First-principles data

Li2BeCl4 [I-42m] by DFT (r2SCAN) -> low-frequency dielectric constant 4.4
ZnBe2S3 [Imm2], temperature: 300, bands: hse06, carriers: holes, doping: 19 by strained cells' levels (r2SCAN, without spin-orbit coupling) -> valence-band deformation potential 2.9 eV
BaYbIn4 [P-6m2] by DFT-PBE -> calculated E_gap 0.00 eV
LiCaCl3 [R3c] by hybrid DFT (HSE06) -> calculated E_gap 7.27 eV
Ba3Tb3B5O15 [P63mc] by a learned potential, Reuss's bound at 300 K, on a structure that the potential relaxed and DFT didn't -> Reuss bulk modulus at room temperature from a machine-learning interatomic potential 109.8 GPa
cristobalite-like germanium(IV) selenide [I-42d] by r2SCAN+rVV10 with independent particles and r2SCAN+rVV10's gap, where absorption reaches 1 per μm (remark: by direct transitions alone, 0.54 eV above the indirect gap) -> photon energy at α = 1 × 10⁴ cm⁻¹ 2.34 eV
ScPtCd [I4mm] by DFT (r2SCAN) -> magnetic moment per atom 0.00 μ_B/atom
KRh2P2 [I4/mmm], wavelength: 633, thickness: 10 by r2SCAN+rVV10, from the optical spectrum -> free-carrier plasma energy 3.55 eV
Ba3Zr2Te2S5 [I4/mmm] by r2SCAN+rVV10 -> D_calc 4.87 g/cm3, energy relative to the most stable decomposition products 11 meV/atom, cohesive energy 5.34 eV atom⁻¹
NaSi2P3 [Cc] by r2SCAN+rVV10 -> ΔHf -0.23 eV atom⁻¹
Cs2AgCl4 [I4/mmm] by vdW-DF3-opt2 -> ΔHf -1.54 eV atom⁻¹
Li5VO2F4 [P-3m1] by harmonic phonons (r2SCAN+U, with PBEsol+U's Born charges) -> lowest optical phonon frequency at Γ from r2SCAN+U (negative if imaginary) 82 cm⁻¹, highest zone-centre mode frequency from r²SCAN+U, neglecting LO–TO splitting 690 cm⁻¹, minimum phonon frequency over cell-doubling q-points calculated with r2SCAN+U (negative values indicate imaginary modes) 42 cm⁻¹, lowest phonon frequency ω_min in r2SCAN+U (negative if imaginary, otherwise set to 0) 0 cm⁻¹, highest r2SCAN+U phonon frequency 707 cm⁻¹, average phonon frequency (r2SCAN+U) 343 cm⁻¹
PbSnI4 [P21/m] by rev-vdW-DF2 -> D_calc 5.44 g/cm3, energy relative to the most stable decomposition products 39 meV/atom
beta-TeO2 [Pbca] by r2SCAN, of the electrons alone, at long wavelengths -> birefringence magnitude 0.309, refractive index n 2.176 [experimental value: size of the birefringence 0.35 (tellurite, single crystal, at 671 nm), refractive index 2.18 (tellurite, orthorhombic, at 671 nm)]
HgSiO2 [Fd-3m] by DFT (r2SCAN) -> ΔHf -2.06 eV atom⁻¹
Ca2GaSiC6 [P-6m2] by DFT (r2SCAN) -> ΔHf -0.24 eV atom⁻¹